Computed values

Within r²SCAN+U, Mn<sub>3</sub>Cr<sub>3</sub>Sn<sub>2</sub>O<sub>16</sub> [#8] is found to have a N<sub>V</sub> (300 K) of 6.5e+19 cm⁻³, a VB1–VB2 splitting in the spin channel of the VBM of 0.35 eV and a magnitude of the VBM offset between spin channels of 1.03 eV.